Calculated properties

formula, space group, functional, result
Pr₂CoC, Cmcm, r²SCAN, crystal density 6.78 g cm⁻³; signed distance to the hull of all other phases (positive above) 212 meV/atom; density of states at the Fermi level 0.58 per eV per atom
Ba₂Ir₅B₄, Fmmm, r²SCAN, crystal density 12.71 g cm⁻³; signed distance to the hull of all other phases (positive above) 11 meV/atom; atomisation energy per atom 6.40 eV/atom; density of states at the Fermi level 0.36 per eV per atom